crystal  system  method  H height change z(2.14 fs) − z(0) [Å]  H height change z(4.95 fs) − z(0) [Å]  H height change z(9.2 fs) − z(0) [Å]  H height change z(15.3 fs) − z(0) [Å]
HCl-modified H:Si(100)-(2×1) (1.7 added HCl/nm², originally one H per dimer atom)  recoil ejection of H from the surface, single trajectory, H bonded to 1 surface Si atom and 0.56 Å lower than the highest atom, given 3.701 eV of kinetic energy along the outward normal, 1.18 nm² supercell, T = 0 K  r2SCAN molecular dynamics  0.53  1.05  1.56  2.05